First-principles data

[PBE0-D3(BJ)/SMD//B3LYP-D4] NH₃-facilitated water attack on cluster-modeled SiGe (SiH(GeH₃)(OH)-GeH₃) with Si-Ge bond rupture in an aqueous medium, 3 additional explicit H₂O, etchant at 1 mol L⁻¹, associative reaction path (remark: this method missed its lab check; in ωB97M-V/SMD it lies below a neighboring minimum, so is no barrier from that side): Gibbs energy of the second transition state relative to the separated reactants (Si-Ge breaks, 25 °C) = 40.9 kJ/mol
[ωB97M-V/C-PCM//B3LYP-D4] aqueous cleavage of the Ti-N bond of Ti(NH2)3-NHTi(NH2)3 (a cluster model of a nitrogen-rich nitride of Ti) by HO2⁻ (keeping its O-O bond), with 3 extra explicit water molecules and 1 M etchant, route where the new group first attaches to the metal (remark: this method missed its lab check; in ωB97M-V/SMD it lies below a neighboring minimum, so is no barrier from that side; includes the metal's uptake of water; the metal may hold too few waters; forms with a further bridge, which can be much lower, were left out): Gibbs energy of the second transition state relative to the separated reactants (H transfer, 25 °C) = -266.8 kJ/mol
[PBE0-D3(BJ)/SMD//B3LYP-D4] aqueous-phase hydrolysis of the Ga-P linkage by water in the Ga(OH)₂(H₂O)-PH₂ cluster representing GaP, cluster-continuum, 1 added explicit waters, pure H2O, hydrolysis path (remark: this method missed its lab check; in ωB97M-V/SMD it lies below a neighboring minimum, so is no barrier from that side; includes the metal's uptake of water; the metal may hold too few waters): Gibbs energy of the second transition state relative to the separated reactants (Ga-P breaks, 25 °C) = 18.4 kJ/mol
[ωB97M-V/C-PCM//B3LYP-D4] the aqueous cleavage of the Si-Si bond of Si(OH)3-Si(GeH3)3 (a cluster model of SiGe) by OH⁻, 3 further explicit waters, etchant at 1 mol/L, associative path (remark: this method missed its lab check; in ωB97M-V/SMD it lies below a neighboring minimum, so is no barrier from that side): Gibbs energy of the second transition state relative to the separated reactants (Si-Si breaks, 25 °C) = -3.0 kJ/mol
[LC-ωPBE-D3(BJ)/SMD//B3LYP-D4] aqueous oxidation of the Si-Si bond of SiF3-SiH2PH2 (a cluster model of phosphorus-doped silicon) by H2O2, reactants plus 3 explicit H2O, etchant conc. 1 M, multistep oxidative route (remark: this method missed its lab check; in ωB97M-V/SMD it lies below a neighboring minimum, so is no barrier from that side): Gibbs energy of the second transition state relative to the separated reactants (H transfer, 25 °C) = 30.0 kJ/mol
[r2SCAN-D4/SMD//B3LYP-D4] In(OH)₂(H₂O)–AsH₂ + H₃O⁺(aq) (In–As acid hydrolysis, InAs cluster model), microsolvated by 6 additional H2O, c(etchant) = 1 mol/L, bond hydrolysis (remark: this method missed its lab check; the vibrations don't confirm a saddle; includes the metal's uptake of water; the metal may hold too few waters): Gibbs energy of the second transition state relative to the separated reactants (In-As breaks, 25 °C) = 2.0 kJ/mol
[DLPNO-CCSD(T)/CBS//B3LYP-D4 plus ωB97M-V/SMD solvation] the aqueous oxidation of the Si-P bond of SiH2(OH)-PH2 (a cluster model of phosphorus-doped silicon) by H2O2, 3 further explicit waters, etchant at 1 mol/L, multistep oxidation (remark: this method missed its lab check; in ωB97M-V/SMD it lies below a neighboring minimum, so is no barrier from that side): Gibbs energy of the second transition state relative to the separated reactants (2 H transfers, 25 °C) = 90.6 kJ/mol
[LC-ωPBE-D3(BJ)/SMD//B3LYP-D4] aqueous cleavage of the Ti-N bond of Ti(NH2)3-NHTi(NH2)3 (a cluster model of a nitrogen-rich nitride of Ti) by HF2⁻, with 3 extra explicit water molecules and 1 M etchant, route where the new group first attaches to the metal (remark: this method missed its lab check; no saddle was found, so a constrained structure stands in for it; includes the metal's uptake of water; the metal may hold too few waters; forms with a further bridge, which can be much lower, were left out): Gibbs energy of the second transition state relative to the separated reactants (Ti-N breaks, 25 °C) = -357.4 kJ/mol
[r2SCAN-D4/SMD//B3LYP-D4] Si–O bond cleavage in Si(OSiH₃)(OH)F-OSiH₃ (SiO₂ cluster model) by HF₂⁻ and NH₄⁺ in aqueous solution, explicit solvation by 3 extra waters, 1 molar etchant in preassociated form, associative channel (remark: this method missed its lab check; in ωB97M-V/SMD it lies below a neighboring minimum, so is no barrier from that side; the vibrations don't confirm a saddle): Gibbs energy of the second transition state relative to the separated reactants (H transfer, 25 °C) = 23.9 kJ/mol
[ωB97M-V/SMD//B3LYP-D4] the aqueous cleavage of the Si-Si bond of SiF2-Si on an edge of a ten-atom cage cut from silicon and capped with H, as on a (100) face (a cluster model of silicon) by acid hydrolysis with H3O⁺, 3 further explicit waters, etchant at 1 mol/L, associative path (remark: this method missed its lab check; in ωB97M-V/SMD it lies below a neighboring minimum, so is no barrier from that side; probably too high, as the hydronium must stay beside the bond): Gibbs energy of the second transition state relative to the separated reactants (H transfer, 25 °C) = 76.0 kJ/mol, Gibbs energy of the fourth transition state relative to the separated reactants (H transfer, 25 °C) = 117.1 kJ/mol
[r2SCAN-D4/SMD//B3LYP-D4] aqueous cleavage of the Si-O bond of Si(OH)F2-OH by two HF, explicit solvation by 3 extra waters, 1 molar etchant in preassociated form, associative channel (remark: this method missed its lab check; in ωB97M-V/SMD it lies below a neighboring minimum, so is no barrier from that side): Gibbs energy of the second transition state relative to the separated reactants (H transfer, 25 °C) = 0.5 kJ/mol
[LC-ωPBE-D3(BJ)/SMD//B3LYP-D4] the aqueous cleavage of the Si-O bond of Si(CH2Cl)(CH3)2-OSiH3 (a cluster model of a silylated oxide or low-k film) by HF2⁻, 3 further explicit waters, etchant at 1 mol/L, associative path (remark: this method missed its lab check; in ωB97M-V/SMD it lies below a neighboring minimum, so is no barrier from that side): Gibbs energy of the second transition state relative to the separated reactants (Si-O breaks and H transfer, 25 °C) = 78.6 kJ/mol
[ωB97M-V/C-PCM//B3LYP-D4] aqueous-phase hydrolysis of the Ga-As linkage by water in the Ga(OH)₂(H₂O)-AsH₂ cluster representing GaAs, cluster-continuum, 1 added explicit waters, pure H2O, hydrolysis path (remark: this method missed its lab check; includes the metal's uptake of water; the metal may hold too few waters): Gibbs energy of the second transition state relative to the separated reactants (Ga-O forms and Ga-As breaks, 25 °C) = 56.6 kJ/mol
[ωB97M-V/SMD//B3LYP-D4] the aqueous cleavage of the Si-O bond of Si(OH)2-O in the ring Si(OH)2O(Si(OH)2O) (a cluster model of strained SiO2) by water (helped by H3PO4), 3 further explicit waters, etchant at 1 mol/L, associative path (remark: this method missed its lab check): Gibbs energy of the second transition state relative to the separated reactants (H transfer, 25 °C) = 22.9 kJ/mol, Gibbs energy of the second intermediate relative to the separated reactants (adduct, 25 °C) = 22.4 kJ/mol